[transition-state theory on RPBE//r2SCAN+rVV10] adsorbate-free Si(001)-(2×1) strained biaxially by +3.0% in the surface plane, reaction PH3(g) → PH2* + H* (dissociative adsorption) at the two atoms of one dimer (bare Si and bare Si), surface cell area 2.51 nm² (remark: r2SCAN+rVV10 missed its lab check on barriers): decadic logarithm of the rate per available site in 1/s, from the gas phase over the barrier, at 1 Torr and 800 °C = 2.8, decadic logarithm of the rate per available site in 1/s, from the gas phase over the barrier, at 1 Torr and 1000 °C = 2.8, common logarithm of the rate constant in s⁻¹ for the adsorbed reactant to cross the barrier at 400 °C = 8.6, common logarithm of the rate constant in s⁻¹ for the adsorbed reactant to cross the barrier at 600 °C = 9.5, common logarithm of the rate constant in s⁻¹ for the adsorbed reactant to cross the barrier at 800 °C = 10.1, common logarithm of the rate constant in s⁻¹ for the adsorbed reactant to cross the barrier at 1000 °C = 10.5
[transition-state theory on r2SCAN+rVV10] low-cristobalite SiO₂(101) carrying 4.9 single silanol (≡Si–OH) sites per nm², etch step (*O)3SiF + NH3(g) → (*O)2SiF(NH2) + *OH (NH3 breaking the Si-O back bond), 1.63 nm² supercell (remark: this method missed its lab check on barriers; a higher saddle may lie on the way): log base 10 of the number of barrier crossings per second per open site from the gas at 250 °C and 1 Torr = -7.8, log base 10 of the number of barrier crossings per second per open site from the gas at 600 °C and 1 Torr = -3.8, log10 of the rate constant in s⁻¹ for passage from the adsorbed state through the TS at 25 °C = -17.4, log10 of the rate constant in s⁻¹ for passage from the adsorbed state through the TS at 250 °C = -4.9, log10 of the rate constant in s⁻¹ for passage from the adsorbed state through the TS at 600 °C = 1.8
[transition-state theory on rev-vdW-DF2//r2SCAN+rVV10] Si₀.₅Ge₀.₅(100)-(2×1) surface, each dimer atom capped by one H, etch step Cl2(g) → Cl (on a further Ge) + Cl (on a further Si), with the surface's Si-Ge parted (the first reaction of Cl2 near the Si-Ge dimer bond of (*Ge)2(*GeH)SiH), initial Ge site coordination: 1 H at 1.54 Å + 3 Si at 2.40/2.41/2.44 Å, A_cell = 1.22 nm² (remark: r2SCAN+rVV10 missed its lab check on barriers; another bond may react more easily; one random arrangement of the alloy): log10 of the rate in s⁻¹ at which a free site reacts over the barrier with the gas at 1 Torr, 25 °C = 2.9, log10 of the rate in s⁻¹ at which a free site reacts over the barrier with the gas at 1 Torr, 250 °C = 2.7, log10 of the rate in s⁻¹ at which a free site reacts over the barrier with the gas at 1 Torr, 600 °C = 2.7, lg(k/s⁻¹) at 25 °C, reactant already adsorbed = 8.9, lg(k/s⁻¹) at 250 °C, reactant already adsorbed = 10.2, lg(k/s⁻¹) at 600 °C, reactant already adsorbed = 10.9
[transition-state theory on ωB97M-V//r2SCAN+rVV10 with a CCSD(T) cluster correction] β-Si3N4(0001) with 6.0 NH2 and 6.0 NH per nm², reaction N-H* + GaMe3 → N-GaMe2* + CH4 (first ligand exchange), 1.50 nm² cell (remark: r2SCAN+rVV10 missed its lab check on barriers): decadic logarithm of the rate per available site in 1/s, from the gas phase over the barrier, at 1 Torr and 200 °C = -5.7, decadic logarithm of the rate per available site in 1/s, from the gas phase over the barrier, at 1 Torr and 300 °C = -4.8, decadic logarithm of the rate per available site in 1/s, from the gas phase over the barrier, at 1 Torr and 400 °C = -4.2, common logarithm of the rate constant in s⁻¹ for the adsorbed reactant to cross the barrier at 100 °C = -7.2, common logarithm of the rate constant in s⁻¹ for the adsorbed reactant to cross the barrier at 200 °C = -3.0, common logarithm of the rate constant in s⁻¹ for the adsorbed reactant to cross the barrier at 300 °C = -0.3
[transition-state theory on rev-vdW-DF2//r2SCAN+rVV10] clean Ge(111)-2×2 with adatoms, reaction SiH4(g) → SiH3* + H* (dissociative adsorption; SiH3 goes to the Ge rest atom and H to the Ge adatom) at an adatom and the nearest rest atom (bare Ge and bare Ge), 1.66 nm² cell (remark: r2SCAN+rVV10 missed its lab check on barriers): decadic logarithm of the rate per available site in 1/s, from the gas phase over the barrier, at 1 Torr and 300 °C = -3.9, decadic logarithm of the rate per available site in 1/s, from the gas phase over the barrier, at 1 Torr and 400 °C = -2.9, decadic logarithm of the rate per available site in 1/s, from the gas phase over the barrier, at 1 Torr and 500 °C = -2.2, common logarithm of the rate constant in s⁻¹ for the adsorbed reactant to cross the barrier at 300 °C = 2.6, common logarithm of the rate constant in s⁻¹ for the adsorbed reactant to cross the barrier at 400 °C = 3.7, common logarithm of the rate constant in s⁻¹ for the adsorbed reactant to cross the barrier at 500 °C = 4.6
[transition-state theory on r2SCAN+rVV10] otherwise H-passivated 4H-SiC(0001) surface with bilayer-high steps, reaction SiH2Cl2(g) → SiHCl2* + H* (dissociative adsorption; SiHCl2 goes to the C atom and H to the Si atom) at an atom of a step's edge and the lower terrace's nearest (bare C and bare Si), surface cell area 2.62 nm² (remark: this method missed its lab check on barriers; a barrierless path may exist; a lower path may exist): decadic logarithm of the rate per available site in 1/s, from the gas phase over the barrier, at 1 Torr and 1100 °C = 2.2, decadic logarithm of the rate per available site in 1/s, from the gas phase over the barrier, at 1 Torr and 1350 °C = 2.2, decadic logarithm of the rate per available site in 1/s, from the gas phase over the barrier, at 1 Torr and 1600 °C = 2.2, common logarithm of the rate constant in s⁻¹ for the adsorbed reactant to cross the barrier at 1100 °C = 11.9
[transition-state theory on rev-vdW-DF2//r2SCAN+rVV10] clean Cu(100) surface, etch step CF4(g) → CF3 (on 1 Cu) + F (on 2 Cu) (CF4 breaking its C-F bond), surface unit cell of 1.01 nm² (remark: not checked against measurements): log10 of the rate in s⁻¹ at which a free site reacts over the barrier with the gas at 1 Torr, 25 °C = -21.6, log10 of the rate in s⁻¹ at which a free site reacts over the barrier with the gas at 1 Torr, 250 °C = -10.5, log10 of the rate in s⁻¹ at which a free site reacts over the barrier with the gas at 1 Torr, 600 °C = -4.4, lg(k/s⁻¹) at 25 °C, reactant already adsorbed = -13.1
[transition-state theory on r2SCAN+rVV10] otherwise clean InP(001) with the (2×4) mixed-dimer reconstruction, reaction H2(g) + CH3* → H* + CH4(g) (exchange with a surface group; the molecule's H atom bonds to the surface group's C atom, and the rest of the molecule stays on the surface) at a surface In atom, P-H at a neighbouring site, 2.77 nm² periodic surface cell (remark: not checked against measurements): decadic logarithm of the rate per available site in 1/s, from the gas phase over the barrier, at 1 Torr and 400 °C = -9.2, decadic logarithm of the rate per available site in 1/s, from the gas phase over the barrier, at 1 Torr and 550 °C = -6.8, decadic logarithm of the rate per available site in 1/s, from the gas phase over the barrier, at 1 Torr and 700 °C = -5.1